KLaBiTaO6 (P4mm, tetragonal)
functional: MACE-MPA-0 (machine-learned potential)
lowest optical phonon frequency at Γ (imaginary shown as negative): -64.22 cm^-1